{"formula": "(+1.8, +1.8)%-strained hexagonal BN with atoms B(-1,-1), B(0,0), B(1,1), N(-1,-1), N(-2,-2) and N(0,0) replaced by C, N(-1,0) by O and B(1,0) by Be", "xc": "r²SCAN ΔSCF energy and orbital transition dipole, with a fixed refractive index", "spontaneous emission lifetime [ns]": 2.93}
{"formula": "NV⁻ in (−1, −1, +0.5)%-strained diamond", "xc": "r²SCAN", "spontaneous emission lifetime [ns]": 18.0, "Stark dipole moment along z [D]": 2.68}